DFT results

[GW (G0W0@r²SCAN)] TiV₂O₄ [Fd3̄m]: calculated bandgap energy = 1.38 eV
[r²SCAN+rVV10] C₁₀H₁₄Cl₂N₂O₂Pd [P1̄]: energy above the hull (EAH) = 288 meV per atom, cohesive energy = 4.48 eV/atom, ρ = 1.98 g/cc
[DFT (r2SCAN)] LaScMn2Si2C [Cm]: Fermi-level DOS projected onto La 5d orbitals (per eV per La atom) = 0.35, Fermi-level DOS projected onto La 4f orbitals (per eV per La atom) = 0.051, Fermi-level DOS projected onto Sc 3d orbitals (per eV per Sc atom) = 0.39, Fermi-level DOS projected onto Mn 3d orbitals (per eV per Mn atom) = 0.56, Fermi-level DOS projected onto Si 3p orbitals (per eV per Si atom) = 0.22, Fermi-level DOS projected onto C 2p orbitals (per eV per C atom) = 0.089
[r²SCAN+rVV10 shifted to the HSE06 gap] Rb₂FeCrSe₄ [Fddd]: refractive index n (λ → ∞) = 2.36, clamped-ion dielectric permittivity ε(∞) = 5.55, refractive index at 589 nm = 2.46, optical anisotropy Δn in the long-wavelength limit = 0.384, double refraction for 589 nm light = 1.360, photon energy hν at the 1 per micron onset of direct absorption = 1.79 eV
[DFT (r2SCAN)] Sc₄COS₂ [P2/m]: Sc–C nearest-neighbor distance = 2.27 Å, Sc–O nearest-neighbor distance = 2.34 Å, Sc–S nearest-neighbor distance = 2.57 Å
[DFT (r2SCAN)] YAgGa [C2/m]: yttrium electric field gradient (V_zz) = 2.31 ×10²¹ V/m², asymmetry parameter of the electric field gradient at Y = 0.47, silver electric field gradient (V_zz) = 7.65 ×10²¹ V/m², asymmetry parameter of the electric field gradient at Ag = 0.12, gallium electric field gradient (V_zz) = 5.58 ×10²¹ V/m², asymmetry parameter of the electric field gradient at Ga = 0.28
[DFT (r2SCAN)] La2Pt3Ge [Pmm2]: bare Drude plasma energy = 3.39 eV, minimum Drude plasma frequency over polarization directions = 3.11 eV, first (lowest) plasmon energy = 11.70 eV, quasi-static Q_LSPR (−ε_1/ε_2) at 633 nm = 0.06, solar absorptance of an opaque sample = 45 %, visible light transmittance of a 10 nm film = 33 %
[hybrid DFT (HSE06)] LiSc(CN₂)₂ [Pbcn]: calculated bandgap energy = 4.18 eV
[r²SCAN shifted to the HSE06 gap] RaSrF₄ [I4₁/amd]: refractive index n (λ → ∞) = 1.50, clamped-ion dielectric permittivity ε(∞) = 2.25, refractive index at 589 nm = 1.51, optical anisotropy Δn in the long-wavelength limit = 0.001, double refraction for 589 nm light = 0.001, V_d = 96
[DFT (r2SCAN)] MgH2 [Pnma]: hole effective mass along a = 0.33 m_0, hole mass along the b-axis = 0.72 m_0, m*_h,∥c = 1.5 m_0
[r²SCAN+rVV10] Sr₃CaY₃Se₈ [R3̄m]: Fermi-level DOS projected onto Sr 4d orbitals (per eV per Sr atom) = 0.32, Fermi-level DOS projected onto Ca 3d orbitals (per eV per Ca atom) = 0.063, Fermi-level DOS projected onto Y 4d orbitals (per eV per Y atom) = 0.62, Fermi-level DOS projected onto Se 4p orbitals (per eV per Se atom) = 0.024
[r²SCAN+rVV10] CsK₂PtO₂ [Pnnm]: magnitude of the Pt spin magnetic moment with spin-orbit coupling = 0.33 μ_B, magnitude of the O spin magnetic moment with spin-orbit coupling = 0.18 μ_B, net spin moment with SOC = 0.83 μB per formula unit